DFT results

| Crystal | Symmetry | System | Theory | Result |
|---|---|---|---|---|
| (123) Ga9Ni2Sc3 surface | Immm | no spin | r²SCAN | work function 4.3 eV |
| MAB phase AlMo2B2 | - | - | r²SCAN | volume 11 Å³ per atom |